methylated amorphous SiO2 (a model of SiOCH), with 2.8 Si-CH3 and 1.4 OH per nm², reaction O-[C3H9Si]* + Si2Cl6 → O-Si(SiCl3)Cl2* + [C3H9Si]Cl at a full inhibitor layer of (dimethylamino)trimethylsilane (bound by SiMe3(NMe2) + H* → SiC3H9* + C2H7N; 0.7 per nm²), 1.45 nm² cell, gas at 10 Pa by transition-state theory on HSE06-D3(BJ)//r²SCAN+rVV10 (remark: not checked against measurements; an unconfirmed saddle; one patch of a glass that a learned potential made; the slab may have a lower form; with estimated vibrations) → log10 of the rate constant of the reaction from the adsorbed state in s⁻¹ (400 °C) -7.2